Calculated properties

K2CaH4 (space group I4/mmm) by r²SCAN shifted to the HSE06 gap => energy at which direct absorption first reaches 1 per micrometre 4.64 eV, theoretical absorption onset relative to the band gap 0.08 eV, energy at which direct absorption first reaches 10 per micrometre 4.69 eV, coefficient of direct absorption for 589 nm light 0.00 per μm, ideal solar cell efficiency η (thickness L = 0.5 μm, direct absorption) 0.0 %
Li3CrF6 (space group C2/c) by r²SCAN+U shifted to the HSE06 gap => energy at which direct absorption first reaches 1 per micrometre 6.08 eV, theoretical absorption onset relative to the band gap 0.23 eV, energy at which direct absorption first reaches 10 per micrometre 8.59 eV, coefficient of direct absorption for 589 nm light 0.00 per μm, ideal solar cell efficiency η (thickness L = 0.5 μm, direct absorption) 0.0 %
CaY2SnO6 (space group R3) by r²SCAN shifted to the HSE06 gap => energy at which direct absorption first reaches 1 per micrometre 5.49 eV, theoretical absorption onset relative to the band gap 0.21 eV, energy at which direct absorption first reaches 10 per micrometre 5.99 eV, coefficient of direct absorption for 589 nm light 0.00 per μm, ideal solar cell efficiency η (thickness L = 0.5 μm, direct absorption) 0.0 %
SrCrSn(PO4)3 (space group R-3) by r²SCAN+U shifted to the HSE06 gap => energy at which direct absorption first reaches 1 per micrometre 6.18 eV, theoretical absorption onset relative to the band gap 0.80 eV, energy at which direct absorption first reaches 10 per micrometre 6.37 eV, coefficient of direct absorption for 589 nm light 0.00 per μm, ideal solar cell efficiency η (thickness L = 0.5 μm, direct absorption) 0.0 %